formula  system  functional  remark  result
bare tungsten(110)  reaction Hf(NEtMe)4 → Hf(NEtMe)3* + NEtMe* (Hf(NEtMe)4 = tetrakis(ethylmethylamido)hafnium) at a full inhibitor layer of aniline (bound by aniline → C6H6N* + ½ H2; 2.7 per nm²), lateral cell area 1.48 nm², under 10 Pa of gas  transition-state theory on rev-vdW-DF2//r2SCAN+rVV10  not checked against measurements; from a constrained structure, not a true saddle; the final products' energy is unknown; the inhibitors move aside, over an unknown barrier; with estimated vibrations  log₁₀ of the net reaction rate per surface site (s⁻¹) at 150 °C, side reactions ignored -38.8; log₁₀ of the net reaction rate per surface site (s⁻¹) at 250 °C, side reactions ignored -32.7; log₁₀ of the net reaction rate per surface site (s⁻¹) at 350 °C, side reactions ignored -28.6
bare copper(111)  reaction CoCp(CO)2 → Co(C5H5)(CO)* + CO* (CoCp(CO)2 = dicarbonyl(cyclopentadienyl)cobalt) at a full inhibitor layer of aniline (bound by aniline → C6H6N* + ½ H2; 5.4 per nm²), lateral cell area 1.48 nm², under 10 Pa of gas  transition-state theory on r2SCAN+rVV10  not checked against measurements; a surface atom is drawn up, over an unknown barrier; from a constrained structure, not a true saddle; the final products' energy is unknown; with estimated vibrations  log₁₀ of the net reaction rate per surface site (s⁻¹) at 150 °C, side reactions ignored -36.5; log₁₀ of the net reaction rate per surface site (s⁻¹) at 250 °C, side reactions ignored -29.7; log₁₀ of the net reaction rate per surface site (s⁻¹) at 350 °C, side reactions ignored -25.0
bare Ru(0001)  reaction HfCl4 → HfCl3* + Cl* at a full inhibitor layer of butylsilane (bound by SiH3(nBu) → SiC4H10* + H2; 6.3 per nm²), 1.57 nm² cell, gas at 10 Pa  transition-state theory on r2SCAN+rVV10  not checked against measurements; from a constrained structure, not a true saddle; the final products' energy is unknown; the inhibitors move aside, over an unknown barrier; the reference layer relaxed to a lower form; with estimated vibrations  log₁₀ of the net reaction rate per surface site (s⁻¹) at 150 °C, side reactions ignored -53.6; log₁₀ of the net reaction rate per surface site (s⁻¹) at 250 °C, side reactions ignored -43.5; log₁₀ of the net reaction rate per surface site (s⁻¹) at 350 °C, side reactions ignored -36.6
amorphous HfO2 with 6.7 OH per nm²  reaction HfCl4 → HfCl3* + Cl* at a full inhibitor layer of methanethiol (bound by MeSH + OH* → CH3S* + H2O; 3.3 per nm²), 1.19 nm² cell, gas at 10 Pa  transition-state theory on ωB97M-V//r2SCAN+rVV10  not checked against measurements; from a constrained structure, not a true saddle; one patch of a glass that a learned potential made; the constraint may raise the top; the product can fall back, so it assumes a further step that takes 1 s; with estimated vibrations  log₁₀ of the net reaction rate per surface site (s⁻¹) at 150 °C, side reactions ignored -0.9; log₁₀ of the net reaction rate per surface site (s⁻¹) at 250 °C, side reactions ignored -0.6; log₁₀ of the net reaction rate per surface site (s⁻¹) at 350 °C, side reactions ignored -0.7
amorphous SiO2 surface with an OH density of 4.1 nm⁻²  reaction O-H* + RuCpEt(CO)2 → O-RuEt(CO)2* + CpH (RuCpEt(CO)2 = dicarbonyl(cyclopentadienyl)(ethyl)ruthenium) at a full inhibitor layer of bis(dimethylamino)dimethylsilane (bound by SiMe2(NMe2)2 + H* → SiC4H12N* + C2H7N; 2.1 per nm²), less one molecule per cell,, lateral cell area 1.45 nm², under 10 Pa of gas  transition-state theory on optB88-vdW//r2SCAN+rVV10  not checked against measurements; one patch of a glass that a learned potential made; the reference layer relaxed to a lower form; the slab has a lower form; with estimated vibrations  log₁₀ of the net reaction rate per surface site (s⁻¹) at 150 °C, side reactions ignored -13.7; log₁₀ of the net reaction rate per surface site (s⁻¹) at 250 °C, side reactions ignored -11.4; log₁₀ of the net reaction rate per surface site (s⁻¹) at 350 °C, side reactions ignored -9.9
bare TiN(100)  reaction [C4H4N]* + Mo(CO)6 → [C4H4N]Mo(CO)5* + CO at a full inhibitor layer of pyrrole (bound by pyrrole → C4H4N* + ½ H2; 3.9 per nm²), 1.78 nm² cell, gas at 10 Pa  transition-state theory on r2SCAN+rVV10  not checked against measurements; an unconfirmed saddle; other bonds change too; with estimated vibrations  log₁₀ of the net reaction rate per surface site (s⁻¹) at 150 °C, side reactions ignored -9.3; log₁₀ of the net reaction rate per surface site (s⁻¹) at 250 °C, side reactions ignored -7.9; log₁₀ of the net reaction rate per surface site (s⁻¹) at 350 °C, side reactions ignored -6.9
bare molybdenum(110)  reaction [C5H4N]* + MoO2Cl2 → Cl* + [C5H4N]MoO2Cl* at a full inhibitor layer of pyridine (bound by pyridine → C5H4N* + ½ H2; 4.6 per nm²), lateral cell area 1.54 nm², under 10 Pa of gas  transition-state theory on rev-vdW-DF2//r2SCAN+rVV10  not checked against measurements; from a constrained structure, not a true saddle; the adsorbed precursor is ionized, so this holds only at about one per cell; the product can fall back, so it assumes a further step that takes 1 s; with estimated vibrations  log₁₀ of the net reaction rate per surface site (s⁻¹) at 250 °C, side reactions ignored -12.4; log₁₀ of the net reaction rate per surface site (s⁻¹) at 400 °C, side reactions ignored -12.8; log₁₀ of the net reaction rate per surface site (s⁻¹) at 550 °C, side reactions ignored -13.1